## otherwise clean Si(001)-2×1, reaction F* + H* → HF(g) (recombinative desorption) at the two atoms of one dimer (Si-F and Ge-H), 2.36 nm² surface cell
transition-state theory on r2SCAN+rVV10 results
remark: this method missed its lab check on barriers; the products lie above the transition state
decimal log of the per-second rate constant for surmounting the reaction barrier at 400 °C: -4.4
decimal log of the per-second rate constant for surmounting the reaction barrier at 600 °C: -0.4
decimal log of the per-second rate constant for surmounting the reaction barrier at 800 °C: 2.2
decimal log of the per-second rate constant for surmounting the reaction barrier at 1000 °C: 3.9

## non-crystalline Si3N4 with 4.3 surface NH2 and 4.3 surface NH per square nanometer, reaction N-H* + Ru(EtCp)2 → N-Ru(EtCp)* + EtCpH (Ru(EtCp)2 = bis(ethylcyclopentadienyl)ruthenium) at a full inhibitor layer of butylamine (bound by BuNH2 → C4H11N*; 1.7 per nm²), less one molecule per cell,, 1.16 nm² supercell, gas pressure 10 Pa
transition-state theory on ωB97M-V//r2SCAN+rVV10 results
remark: not checked against measurements; an unconfirmed saddle; its edge-sharing tetrahedra may be unusually reactive; one patch of a glass that a learned potential made; the slab has a lower form; with estimated vibrations
activation energy for reaction out of the adsorbed state from the Arrhenius equation at 250 °C: 3.00 eV
log10 of the rate constant from the adsorbed state in s⁻¹ at 250 °C: -16.0
base-10 logarithm of the reverse rate coefficient in s⁻¹ at 250 °C: 8.8
log10 of the reactive sticking probability at 250 °C: -23.8

## Cl⁻ loss from gaseous NiCl2(py) upon electron attachment to leave NiCl(py), py: pyridine
ωB97M-V//ωB97X-D3(BJ) results
remark: not checked against measurements; an electronic state is unsure
thermochemical onset at 0 K: -0.25 eV

## wurtzite GaN (space group P63mc), S on N's site next to a vacancy of N, charge 0, atom: N with 4 Ga at 1.90 to 1.99 Å, 3.4 Å from the defect
HSE06 ΔSCF on r2SCAN geometries results
remark: such values missed their lab check
N 1s BE shift vs. pristine crystal: -0.54 eV

## wz-GaN:Sr,Hf with 12.5% Sr and 12.5% Hf as percentages of all cation sites, 0 GPa, Ga36Sr6Hf6N48 quasirandom supercell, single configuration
r2SCAN+rVV10 results
CN_eff(Ga): 3.9
d_mean(Ga), bond length: 1.961 Å
CN_eff(Hf): 4.0
d_mean(Hf), bond length: 2.056 Å
CN_eff(Sr): 4.1
d_mean(Sr), bond length: 2.406 Å

## Si(111) covered by 1 ML H (one per top Si atom), etch step (*Si)2SiF2 + HF(g) + H2O(g) → (*Si)SiF3 + *SiH + H2O(g) (HF breaking the Si-Si back bond, with H2O as the proton's relay; once the site has reacted with 1 HF), surface unit cell of 1.15 nm²
r2SCAN+rVV10 results
lower bound on the magnitude of the transition-state imaginary frequency: 1002 1/cm

## displacement of 2 H2O from aqueous [Sc(H2O)7]³⁺ by one C2O4²⁻ ion to form [Sc(C2O4)(H2O)5]⁺, ligand, in any protonation state: oxalate
r2SCAN-D4/SMD//B3LYP-D4 with 12 explicit outer waters results
remark: the same calculation in ωB97M-V/SMD missed its lab check; the method's mean absolute error on like measurements is 1.9 log units
binding constant expressed as log10 K at 25 °C: 13.2

## amorphous SiO2 with 4.1×10¹⁴ OH/cm², reaction O-H* + Ru(dmbd)(CO)3 → O-Ru(CO)3(dmbd·H)* (Ru(dmbd)(CO)3 = tricarbonyl(2,3-dimethylbutadiene)ruthenium) at a full inhibitor layer of butylphosphonic acid (bound by BuPO3H2 + OH* → PC4H10O3* + H2O; 3.4 per nm²), less one molecule per cell,, 1.45 nm² surface unit cell
r2SCAN+rVV10 results
remark: an unconfirmed saddle; one patch of a glass that a learned potential made; the slab has a lower form
TS bond length of the reacting H–C pair: 1.24 Å
TS bond length of the reacting Ru–O pair: 3.11 Å
TS bond length of the reacting O–H pair: 1.56 Å
TS bond length of the reacting Ru–C pair: 2.37 Å